Calculated properties

bare TiN(100), reaction EtOH → C2H5O* + H* (by C-H scission, with the H going to the surface's N; EtOH = ethanol), 1.16 nm² cell | r2SCAN+rVV10 | partial charge of the reacting Ti atom at the transition state from Bader analysis 1.90 e | partial charge of the reacting N atom at the transition state from Bader analysis -1.73 e | partial charge of the reacting C atom at the transition state from Bader analysis -0.33 e | partial charge of the reacting H atom at the transition state from Bader analysis 0.35 e